Simulation summary

vdW-DF3-opt2 run on CaZnGe (P63/mmc), neutral Ca vacancy, 24-atom cell, chemical potentials of the pure elements (remark: doubtful: it includes the strain energy of another functional's geometry) finished: energy of formation = 3.24 eV
DFT (LDA) run on Mg2Ir2Li3Zn (C222) (remark: doubtful: it includes the strain energy of another functional's geometry) finished: formation energy = -0.15 eV/atom
DFT-PBEsol run on Sc5Co4Cu (P4/mmm) finished: wavenumber of the lowest-lying optical phonon at the Brillouin zone centre (negative if imaginary) = 62.28 1/cm
DFT (LDA) run on (001) MgTi4O8 surface (F-43m), 4.2 Å thin film finished: computed band gap = 0.00 eV
DFT-PBEsol run on In4Ga4N7As (Pm), Cd-on-Ga substitution (site 2 of 4), Cd doping level: 12.5% finished: near-Fermi-level density of states (DOS, window half-width ≈ 0.4 eV) = 0.045 states/eV per atom
DFT (LDA) run on Ti2ZnN MAX phase, Sb-on-Zn substitution, 1-in-8 replacement finished: near-Fermi-level density of states (DOS, window half-width ≈ 0.4 eV) = 0.495 states/eV per atom
DFT-r2SCAN run on Li2TiF6 (P-31m) finished: lattice parameter a = 4.856 Å, c lattice constant = 4.429 Å [lab value: a = 4.88, c = 4.55 Å (Li2ZrF6 type, high-pressure phase)]
r2SCAN+rVV10 run on TaFe4Zn (F-43m), neutral interstitial N atom, 24 atoms per supercell finished: near-Fermi-level density of states (DOS, window half-width ≈ 0.4 eV) = 0.608 states/eV per atom, electron spin polarization in an energy window around EF = -7.10 %, M_tot per cell = 27.86 μ_B, maximum local spin moment = 2.376 μ_B
DFT-HSE06 run on (10-10) FePt5 surface (P-62m), 8.2 Å thin film (remark: doubtful: it includes the strain energy of another functional's geometry) finished: γ_surf = 2.09 J/m²
vdW-DF3-opt2 run on ScSe2, neutral Se vacancy (4-fold site) in a sheet, 36 atoms per supercell finished: electron affinity (EA) = 4.52 eV
DFT-PBEsol run on Ag4AlGa3Te8 (Cm) finished: cell volume per atom = 30.2 Å^3/atom
DFT-r2SCAN run on (0001) Ag3InGa3 surface (P63/mmc), 7.1 Å thin film finished: average nearest-neighbor distance ⟨dNN⟩ = 2.738 Å, extent of the slab's atomic coordinates along the surface normal = 4.966 Å, shortest nearest-neighbor distance = 2.683 Å
HISS run on BaMgTe2O7 (Ama2), Bi substituting for Te (4-fold site), 1 in 12 (remark: doubtful: the cell isn't fully relaxed) finished: computed widest DOS gap near the Fermi level EF = 3.072 eV, computed ε(lowest unoccupied) − ε(highest occupied) = 1.780 eV, M_tot per cell = 1 μ_B, maximum local spin moment = 0.169 μ_B
DFT-PBEsol run on (100) Bi2Te2Se surface (P21/m), 12.3 Å thin film finished: γ_surf = 0.17 J/m²
DFT (LDA) run on MgSc5Ni4 (P4/mmm) finished: near-Fermi-level density of states (DOS, window half-width ≈ 0.2 eV) = 0.768 states/eV per atom
DFT-PBEsol run on Ti5Sn3 (P63/mcm), As-on-Sn substitution, 1-in-12 replacement finished: ΔE_sub = -1.25 eV
revTPSS run on KAgF6 (R-3m), Hg substituting for Ag, 1 in 4 finished: computed widest DOS gap near the Fermi level EF = 0.729 eV, computed ε(lowest unoccupied) − ε(highest occupied) = 0.000 eV
DFT-r2SCAN run on Pd2Au (I4/mmm), Zr-on-Au substitution, 1-in-9 replacement (remark: doubtful) finished: ΔE_sub = -3.68 eV
PBEsol+U run on TaO2F (Imma), Hf-on-Ta substitution, 1-in-8 replacement finished: computed widest DOS gap near the Fermi level EF = 2.380 eV, computed ε(lowest unoccupied) − ε(highest occupied) = 0.000 eV [lab value: undoped TaO2F (Pm-3m): optical gap 4.1 eV (powder, diffuse reflectance)]
r2SCAN+SOC run on (11-20) HfTiN surface (P3m1), 15.5 Å thin film (remark: doubtful: it includes the strain energy of another functional's geometry) finished: γ_surf = 2.37 J/m²
DFT-r2SCAN run on Nb4NiAs (P4/mcc) finished: lattice parameter a = 6.228 Å, c lattice constant = 5.046 Å, crystal density = 8.573 g/cm^3, average nearest-neighbor distance ⟨dNN⟩ = 2.575 Å, shortest nearest-neighbor distance = 2.523 Å
DFT-HSE06 run on (100) SrZnGa2Sn surface (Imm2), 8.9 Å thin film finished: work function φ = 3.91 eV
r2SCAN50 run on AgZn2GaSe4 (Pm), Sn-on-Ga substitution, 1-in-4 replacement finished: computed ε(lowest unoccupied) − ε(highest occupied) = 2.270 eV, M_tot per cell = 1 μ_B, maximum local spin moment = 0.180 μ_B
DFT-HSE06 run on CuMnBiSe3 (P21/m), (001) surface, 16.5 Å film (remark: not the ground state) finished: computed band gap = 0.81 eV
DFT-PBEsol run on CoPtGeSi (Pmc21), Ga-on-Co substitution, 1-in-8 replacement finished: near-Fermi-level density of states (DOS, window half-width ≈ 0.4 eV) = 0.300 states/eV per atom
r2SCAN+D3(BJ) run on Hf5Zr2C3N4 (Cm) finished: near-Fermi-level density of states (DOS, window half-width ≈ 0.4 eV) = 0.231 states/eV per atom
HISS run on HfTiPt2Se8, two-dimensional structure (remark: doubtful) finished: electron affinity (EA) = 4.34 eV
BEEF-vdW run on (001) Zr2BN surface (Cmcm), 4.8 Å thin film finished: near-Fermi-level density of states (DOS, window half-width ≈ 0.2 eV) = 0.603 states/eV per atom
B3PW91 run on Ga3N2As (P63mc), neutral Ga vacancy (next to 3 N), 48-atom cell (remark: doubtful) finished: M_tot per cell = 0.500 μ_B, maximum local spin moment = 0.093 μ_B
DFT-PBEsol run on VTa4NbC6 (P3m1), neutral Nb vacancy, 48-atom cell, chemical potentials of the pure elements finished: energy of formation = 4.72 eV
PET-MAD-S 1.6 (machine-learned potential) run on SrPd2GaSn (P4/nmm) finished: formation energy = -0.75 eV/atom
DFT-r2SCAN run on (110) Ca5Pd4Au surface (P4/mmm), 9.9 Å thin film finished: γ_surf = 0.77 J/m²